Simulation summary

| crystal | space group | theory | theoretical band gap [eV] |
|---|---|---|---|
| K2Sn5Cl12 | C2/m | r2SCAN+rVV10 | 2.12 |
| CsNaSnBr4 | P2_1/m | r2SCAN+rVV10 | 3.33 |
| Y5AsTe4 | I4/mmm | HSE06 | 0.00 |
| ordered Cs0.5Rb0.5YS2 | P-6m2 | HSE06 | 3.22 |